First-principles data

[DFT-r2SCAN] tetragonal hafnium cobalt nickel silicide (Hf2Co3NiSi4) (P-4m2, No. 115): density = 8.87 g/cm³, decomposition energy ΔEd (compound minus competing phases) = 8 meV atom⁻¹, cohesive energy Ec = 5.73 eV atom⁻¹, N(EF) = 0.37 per eV per atom
[DFT-PBE] cubic Cs3Sb (Fm-3m, No. 225), non-spin-polarized: density = 4.25 g/cm³, cohesive energy Ec = 1.55 eV atom⁻¹ [observed: Cs3Sb (cubic, Fm-3m): density = 4.4 g/cm³]
[DFT-r2SCAN] cubic gadolinium hafnium hydride (GdHf3H8) (Pm-3m, No. 221): density = 10.33 g/cm³, decomposition energy ΔEd (compound minus competing phases) = 22 meV atom⁻¹, cohesive energy Ec = 4.05 eV atom⁻¹, N(EF) = 0.25 per eV per atom
[DFT-r2SCAN] hexagonal manganese nickel copper arsenide (Mn2NiCuAs2) (P-62m, No. 189): atomic volume = 14.4 Å^3/atom